Computed values

r2SCAN predicts that an O atom (bonded to 1 In and 1 Ga; 2.88 Å from the defect) at interstitial H (charge -1; as H on metal; nearest metals Ga at 1.6 Å, In at 1.9 Å, Ga at 2.9 Å, Ga at 3.3 Å and In at 3.6 Å) in amorphous In-Ga oxide (In:Ga = 1:2) (remark: such values missed their lab check; a learned potential made the glass; usually not the lowest form at this charge) has a C_Q(¹⁷O) of -5.70 MHz and a quadrupolar asymmetry of 0.59.
r2SCAN gives an O atom (bonded to 1 In, 1 Ga and 1 Zn; 2.71 Å from the defect) at interstitial H (charge -1; as H on metal; nearest metals Zn at 1.8 Å, In at 1.9 Å, Ga at 2.9 Å, Zn at 2.9 Å and In at 3.1 Å) in a-In–Ga–Zn–O with cation ratio In:Ga:Zn = 1:4:1 (remark: such values missed their lab check; a learned potential made the glass; usually not the lowest form at this charge) a C_Q(¹⁷O) of 5.03 MHz and a quadrupolar asymmetry of 0.26.
r2SCAN predicts that an O atom (bonded to 3 Ga; 2.03 Å from the defect) at an O vacancy (charge 0; the missing O was bonded to 3 Ga; nearest metals Ga at 1.4 Å, Ga at 1.7 Å, Ga at 2.3 Å, Ga at 3.3 Å and Ga at 3.4 Å) in amorphous form of Ga2O3 (remark: such values missed their lab check; a learned potential made the glass; includes a lasting rearrangement of the glass) has a C_Q(¹⁷O) of 4.76 MHz and a quadrupolar asymmetry of 0.81.
r2SCAN predicts that an O atom (bonded to 3 Ga; 3.64 Å from the defect) at an O vacancy (charge 0; the missing O was bonded to 3 Ga; nearest metals Ga at 1.6 Å, Ga at 1.7 Å, Ga at 2.3 Å, Ga at 3.2 Å and Ga at 3.3 Å) in a-GaZnO (Ga:Zn = 5:1) (remark: such values missed their lab check; a learned potential made the glass; includes a lasting rearrangement of the glass) has a C_Q(¹⁷O) of 5.25 MHz and a quadrupolar asymmetry of 0.38.